First-principles data

Task: estimate the r²SCAN result for Ag3Ga2 (#62).
Answer: interband ε2 (0.5 eV) 133, interband ε2 (0.75 eV) 71, interband ε2 (1 eV) 64, interband ε2 (1.25 eV) 57, interband ε2 (1.5 eV) 37 and interband ε2 (2 eV) 16

Task: estimate the r²SCAN result for CaRu2Si2 (#70).
Answer: interband ε2 (0.5 eV) 32, interband ε2 (0.75 eV) 14, interband ε2 (1 eV) 26, interband ε2 (1.25 eV) 22, interband ε2 (1.5 eV) 19 and interband ε2 (2 eV) 13

Task: estimate the r²SCAN result for TaFeRhZn (#216).
Answer: interband ε2 (3 eV) 22 and interband ε2 (5 eV) 11

Task: estimate the r²SCAN result for ordered LaAgGe0.5Si0.5 (#156).
Answer: interband ε2 (3 eV) 12 and interband ε2 (5 eV) 7.9

Q: What does r²SCAN give for MgNi4Bi (#216)?
A: The interband ε2 (0.5 eV) is 127, the interband ε2 (0.75 eV) is 56, the interband ε2 (1 eV) is 50, the interband ε2 (1.25 eV) is 55, the interband ε2 (1.5 eV) is 36 and the interband ε2 (2 eV) is 20.

Task: estimate the r²SCAN result for MoNi4Pd3 (#139).
Answer: interband ε2 (0.5 eV) 127, interband ε2 (0.75 eV) 104, interband ε2 (1 eV) 88, interband ε2 (1.25 eV) 62, interband ε2 (1.5 eV) 41 and interband ε2 (2 eV) 35

Task: estimate the r²SCAN result for SrLaAgAu (#38).
Answer: interband ε2 (0.5 eV) 81, interband ε2 (0.75 eV) 53, interband ε2 (1 eV) 31, interband ε2 (1.25 eV) 20, interband ε2 (1.5 eV) 13 and interband ε2 (2 eV) 7.6

Task: estimate the r²SCAN result for Co2MnSi (#123).
Answer: interband ε2 (0.5 eV) 28, interband ε2 (0.75 eV) 26, interband ε2 (1 eV) 24, interband ε2 (1.25 eV) 18, interband ε2 (1.5 eV) 14 and interband ε2 (2 eV) 15

Q: What does r²SCAN give for Rh3AgZn4 (#123)?
A: The interband ε2 (0.5 eV) is 53, the interband ε2 (0.75 eV) is 28, the interband ε2 (1 eV) is 22, the interband ε2 (1.25 eV) is 23, the interband ε2 (1.5 eV) is 18 and the interband ε2 (2 eV) is 17.

Q: What does r²SCAN+rVV10 give for Sr2Pd4Bi3Sb (P-4m2)?
A: The interband ε2 (3 eV) is 8.3 and the interband ε2 (5 eV) is 7.5.

Q: What does r²SCAN give for Ir2ZnSi (#123)?
A: The interband ε2 (0.5 eV) is 36, the interband ε2 (0.75 eV) is 26, the interband ε2 (1 eV) is 19, the interband ε2 (1.25 eV) is 15, the interband ε2 (1.5 eV) is 13 and the interband ε2 (2 eV) is 13.

Q: What does r²SCAN give for La3YIn2 (#26)?
A: The interband ε2 (0.5 eV) is 56, the interband ε2 (0.75 eV) is 52, the interband ε2 (1 eV) is 41, the interband ε2 (1.25 eV) is 32, the interband ε2 (1.5 eV) is 31 and the interband ε2 (2 eV) is 21.

Q: What does r²SCAN+U give for BaYMn2O5 (#129)?
A: The interband ε2 (3 eV) is 0.55 and the interband ε2 (5 eV) is 2.0.

Q: What does r²SCAN give for Ca3Cu3Al8 (#12)?
A: The interband ε2 (3 eV) is 14 and the interband ε2 (5 eV) is 5.0.

Q: What does r²SCAN give for Hf3Rh2PdGaAl2 (#38)?
A: The interband ε2 (3 eV) is 16 and the interband ε2 (5 eV) is 11.

Q: What does r²SCAN give for La2AlSi2 (#127)?
A: The interband ε2 (0.5 eV) is 27, the interband ε2 (0.75 eV) is 24, the interband ε2 (1 eV) is 21, the interband ε2 (1.25 eV) is 22, the interband ε2 (1.5 eV) is 29 and the interband ε2 (2 eV) is 27.

Task: estimate the r²SCAN result for FePd2 (#164).
Answer: interband ε2 (0.5 eV) 65, interband ε2 (0.75 eV) 32, interband ε2 (1 eV) 24, interband ε2 (1.25 eV) 24, interband ε2 (1.5 eV) 22 and interband ε2 (2 eV) 20

Task: estimate the r²SCAN result for Ca5RhPd2 (#55).
Answer: interband ε2 (0.5 eV) 56, interband ε2 (0.75 eV) 37, interband ε2 (1 eV) 28, interband ε2 (1.25 eV) 18, interband ε2 (1.5 eV) 19 and interband ε2 (2 eV) 12

Q: What does r²SCAN give for La2Sc2As2O (#139)?
A: The interband ε2 (3 eV) is 7.1 and the interband ε2 (5 eV) is 9.7.

Task: estimate the r²SCAN result for MgCrNi6 (#123).
Answer: interband ε2 (3 eV) 13 and interband ε2 (5 eV) 6.5

Q: What does r²SCAN give for V2AuAl (#139)?
A: The interband ε2 (0.5 eV) is 28, the interband ε2 (0.75 eV) is 22, the interband ε2 (1 eV) is 19, the interband ε2 (1.25 eV) is 20, the interband ε2 (1.5 eV) is 16 and the interband ε2 (2 eV) is 19.

Task: estimate the r²SCAN+rVV10 result for Ga3Bi2 (#167).
Answer: interband ε2 (0.5 eV) 98, interband ε2 (0.75 eV) 66, interband ε2 (1 eV) 54, interband ε2 (1.25 eV) 37, interband ε2 (1.5 eV) 33 and interband ε2 (2 eV) 35

Q: What does r²SCAN give for Zr2Ni (#12)?
A: The interband ε2 (3 eV) is 16 and the interband ε2 (5 eV) is 8.7.

Task: estimate the r²SCAN result for ZrAuAl2 (#63).
Answer: interband ε2 (0.5 eV) 38, interband ε2 (0.75 eV) 34, interband ε2 (1 eV) 29, interband ε2 (1.25 eV) 24, interband ε2 (1.5 eV) 28 and interband ε2 (2 eV) 20